Computed values

bare Ru(0001), (tert-butylimido)tris(dimethylamido)tantalum adsorbed on a full inhibitor layer of (dimethylamino)trimethylsilane (bound by SiMe3(NMe2) → SiC5H14N* + ½ H2; 1.9 per nm²), less one molecule per cell,, 1.57 nm² cell by r2SCAN+rVV10 -> shortest adsorbate–surface N–Ru distance (N of the adsorbate, Ru of the surface) 2.20 Å, shortest adsorbate–surface Ta–Ru distance (Ta of the adsorbate, Ru of the surface) 2.93 Å, height of the precursor's Ta relative to the undisturbed layer's topmost non-H atom -1.8 Å, net Bader charge of the adsorbed molecule -0.09 e